{"formula": "(103) PtIr5 surface", "sg": "P4/mmm, no. 123", "xc": "r²SCAN", "specific surface energy [J m⁻²]": 2.35}